First-principles data

## transition state of the gas-phase reaction Al(CH3CH(CH3)O)(CH3)2 + HOSiH2OSiH2OH → Al(OSiH2OSiH2OH)(CH3CH(CH3)O)(CH3) + CH4, singlet path; second reactant: a molecular model of a pair of neighbouring silanols; surface modeled: silica
ωB97X-D3(BJ) results
absolute frequency of the imaginary mode: 1266 cm-1
bond length d_Al–H of the additional bond between the two reacting species: 1.81 Å
Al–H Mayer BO (additional inter-reactant bond): 0.17
total Hirshfeld charge of the reactant 1 fragment: 0.11 e

## gas-phase dissociative electron attachment e⁻ + InMe2(PH3) → InMe2⁻ + PH3
B2GP-PLYP-D3(BJ)//ωB97X-D3(BJ) results
remark: not checked against measurements
E<sub>th</sub> (thermochemical, 0 K): -0.97 eV

## bare W(110), reaction HfCp(NMe2)3 → C11H22HfN3* + H* (by C-H scission; HfCp(NMe2)3 = (cyclopentadienyl)tris(dimethylamido)hafnium) at a full inhibitor layer of benzaldehyde (bound by benzaldehyde → C7H5O* + ½ H2; 2.0 per nm²), less one molecule per cell,, 1.48 nm² cell, gas at 10 Pa
transition-state theory on optB88-vdW//r2SCAN+rVV10 results
remark: not checked against measurements; an unconfirmed saddle; with estimated vibrations
log10 of the net rate per site in s⁻¹ at 150 °C, ignoring competing reactions: 4.1
log10 of the net rate per site in s⁻¹ at 250 °C, ignoring competing reactions: 4.1
log10 of the net rate per site in s⁻¹ at 350 °C, ignoring competing reactions: 4.0

## amorphous HfO2 with 6.7 OH per nm², surface O atom (bonded to H and 3 Hf; 2.5 Å below the adsorbate-free surface's top heavy atom) beside reacted MeSO3H (split into CH3O3S (on Hf) and H (on O)), coverage 0.84 per nm²
HSE06 ΔSCF on r2SCAN+rVV10 geometries results
remark: its lab check passed, but had no case like this; one small patch, and a learned potential made the glass; other products may be lower
O 1s XPS binding energy referred to the vacuum level of the surface before adsorption and calibrated to a single measured peak: 536.87 eV
O 1s core-level shift with respect to the substrate line: 2.52 eV